DFT results

Compound & System & Method & Thermodynamic threshold (T = 0 K) [eV] \\
\hline
gas-phase EI fragmentation pathway HC$_3$N + e⁻ → NCCC + H⁺ + 2e⁻ & parent molecule: cyanoacetylene & r²SCAN-D4//ωB97X-D3(BJ) & 19.25 \\